Calculated properties

r2SCAN+SOC run on (1 1 0) half-Heusler IrTiAs surface (F-43m), 4.2-Å-thick slab finished: EA = 4.0 eV
HISS run on (0 0 1) SnSrS2 surface (P2_1/m), 11.8-Å-thick slab finished: EA = 1.9 eV
GGA-PBEsol run on Cs2SnHgBr6 (R-3), (11-20) surface, 12.0 Å film finished: EA = 4.6 eV
r²SCAN run on (10-10) Zn2MgO3 surface (P-3m1), 5.2-Å-thick slab finished: EA = 4.7 eV
optB88-vdW run on (0 1 0) Al4CO4 surface (Cmc2_1), 8.6-Å-thick slab finished: EA = 5.2 eV
MVS run on (0 1 0) HgMg2Se3 surface (Cc), 6.4-Å-thick slab finished: EA = 3.4 eV
HSE06+D3(BJ) run on ordered HfS0.2Se1.8 (Cm), atomically thin sheet, 2-layer-thick film finished: EA = 4.9 eV
r2SCAN+D3(BJ) run on HgCdAsBr (Pmma), atomically thin sheet, 1 layer thick finished: EA = 3.9 eV
HSE run on (11-20) ordered PbS0.2Te0.8 surface (R-3m), 9.0-Å-thick slab finished: EA = 3.5 eV
HSE run on (1 0 0) ordered SrSe0.8Te0.2 surface (I4/m), 5.0-Å-thick slab finished: EA = 1.8 eV
MS0 run on (1 0 0) GaHg2CsSe4 surface (I222), 13.3-Å-thick slab finished: EA = 3.3 eV
HSE run on (1 0 0) TiK2F5 surface (Immm), 8.0-Å-thick slab finished: EA = 0.9 eV